Simulation summary

r²SCAN gives La3Al4Sn2 (space group C2/m) a mean Bader effective charge QB of La of 1.36 e and a mean Bader effective charge QB of Sn of -2.03 e. r2SCAN+rVV10 predicts that Tl4La3YS8 (space group R-3m) has a mean Bader effective charge QB of Tl of 0.60 e, a mean Bader effective charge QB of La of 1.90 e, a mean Bader effective charge QB of Y of 2.03 e and a mean Bader effective charge QB of S of -1.27 e. r2SCAN+U predicts that CsSrVF6 (space group Imma) has a mean Bader effective charge QB of Cs of 0.94 e, a mean Bader effective charge QB of Sr of 1.73 e, a mean Bader effective charge QB of V of 2.11 e and a mean Bader effective charge QB of F of -0.80 e. r²SCAN predicts that Ca2Pt2Au (space group Immm) has a mean Bader effective charge QB of Ca of 1.41 e, a mean Bader effective charge QB of Pt of -1.08 e and a mean Bader effective charge QB of Au of -0.68 e. r2SCAN+rVV10 predicts that Cs4Fe2S5 (space group P-1) has a mean Bader effective charge QB of Cs of 0.80 e, a mean Bader effective charge QB of Fe of 1.15 e and a mean Bader effective charge QB of S of -1.10 e. r²SCAN predicts that Sc3CoNi2 (space group Cmmm) has a mean Bader effective charge QB of Sc of 1.47 e, a mean Bader effective charge QB of Co of -1.42 e and a mean Bader effective charge QB of Ni of -1.49 e. r2SCAN+rVV10 predicts that Tl2CeSnTe4 (space group P2/m) has a mean Bader effective charge QB of Tl of 0.46 e, a mean Bader effective charge QB of Ce of 1.67 e, a mean Bader effective charge QB of Sn of 0.77 e and a mean Bader effective charge QB of Te of -0.84 e. r²SCAN predicts that Ca2ZrIr3 (space group P63/mmc) has a mean Bader effective charge QB of Ca of 1.33 e, a mean Bader effective charge QB of Zr of 1.48 e and a mean Bader effective charge QB of Ir of -1.38 e. r²SCAN gives FrZnBP2O8 (space group P-1) a mean Bader effective charge QB of Fr of 0.94 e, a mean Bader effective charge QB of Zn of 1.41 e, a mean Bader effective charge QB of B of 2.47 e, a mean Bader effective charge QB of P of 3.89 e and a mean Bader effective charge QB of O of -1.57 e. r²SCAN predicts that BaCa2Ag2 (space group P21/m) has a mean Bader effective charge QB of Ba of 1.06 e, a mean Bader effective charge QB of Ca of 1.25 e and a mean Bader effective charge QB of Ag of -1.78 e. r²SCAN predicts that Ti3NbPt12 (space group P4/mmm) has a mean Bader effective charge QB of Ti of 1.69 e, a mean Bader effective charge QB of Nb of 1.70 e and a mean Bader effective charge QB of Pt of -0.56 e. r²SCAN predicts that BaGa7 (space group C2/m) has a mean Bader effective charge QB of Ba of 1.27 e and a mean Bader effective charge QB of Ga of -0.18 e. r²SCAN predicts that Pt2AuIn2 (space group P4/mbm) has a mean Bader effective charge QB of Pt of -0.82 e, a mean Bader effective charge QB of Au of -0.28 e and a mean Bader effective charge QB of In of 0.96 e. r2SCAN+rVV10 gives C7H9BrClNO4 (space group P-1) a mean Bader effective charge QB of C of 0.03 e, a mean Bader effective charge QB of H of 0.22 e, a mean Bader effective charge QB of O of -1.06 e, a mean Bader effective charge QB of N of -1.18 e, a mean Bader effective charge QB of Br of -0.09 e and a mean Bader effective charge QB of Cl of 3.35 e. r²SCAN gives Y4C2As (space group Cmcm) a mean Bader effective charge QB of Y of 1.67 e, a mean Bader effective charge QB of C of -2.31 e and a mean Bader effective charge QB of As of -1.96 e. r2SCAN+rVV10 gives GdSb2 (space group Cmce) a mean Bader effective charge QB of Gd of 1.54 e and a mean Bader effective charge QB of Sb of -0.77 e.